Simulation summary

Formula & Case & Functional & Remark & Hf 4f7/2 core ionization energy (relative to the vacuum level of the surface with no adsorbate, calibrated using one experimental peak) [eV] \\
\hline
bare monoclinic-phase HfO$_2$ ($\bar{1}$11) substrate & surface Hf atom (bonded to 6 O, and to N of the adsorbate; 0.8 Å below the adsorbate-free surface's top heavy atom) beside intact adsorbed SiH3(NiPr2), coverage 0.76 per nm² & PBEsol ΔSCF on r2SCAN+rVV10 geometries & its lab check passed, but had no case like this; its calibration, in a metal, may not carry over; at best metastable, as a reacted form is lower; less sure for a transition metal in a compound & 21.19 \\